1. hexagonal La2PtCuP2 (P-6m2, no. 187): PBEsol energy of formation -1.21 eV per atom
2. Ta2Mo (Fmmm): PET-OMat-S (machine-learned potential) energy of formation -0.07 eV per atom
3. Nb4Se3S5 (Cm): rVV10 volume 21.0 Å³ per atom
4. ErScO2 (R-3m): HSE06 volume 16.8 Å³ per atom
5. rhombohedral B5PAsSb3 (R3m, no. 160), -0.75% biaxial strain in the (10-10) plane: CHGNet 0.3.0 (machine-learned potential) lowest optical phonon at the zone centre (negative if imaginary) 49.11 cm⁻¹
6. trigonal ordered In0.25Al0.75As (P3m1, no. 156): HSE06 volume 24.2 Å³ per atom
7. Ca5B3O9F (Cm), +1.5% uniaxial strain along [010]: DD-r2SCANH theoretical smallest direct gap 8.060 eV
8. RbLiPdF6 (P312): SevenNet-0 (machine-learned potential) shear modulus (Hill average) 10.78 GPa, Young's modulus (Hill average) 28.30 GPa, elastic constant C11 42.43 GPa, elastic constant C12 21.93 GPa, elastic constant C13 15.42 GPa, elastic constant C33 37.71 GPa